First-principles data

r2SCAN+rVV10 gives Th3IrO4H5 [P4/mmm] a formation energy per atom of -2.20 eV atom⁻¹.
r2SCAN gives the (100) face of ordered ZnSe0.5S0.5 [Pna2_1] a surface energy per unit area of 0.43 J/m^2.
r2SCAN gives Y7B3 [P21/m] (remark: the magnetic order is undecided) a max. atomic moment of 0.45 μB, a saturation magnetization of 0.11 T, an absolute value of the spin polarization at E_F of 4 % and a magnetic energy difference ΔE = E_other − E_FM (lowest-energy other order) of 1 meV per magnetic atom.
r2SCAN+rVV10 predicts that NbV2Se3 [Cmcm] has a max. atomic moment of 2.34 μB, a saturation magnetization of 0.00 T and a magnetic energy difference ΔE = E_other − E_FM (lowest-energy other order) of -177.6 meV per magnetic atom.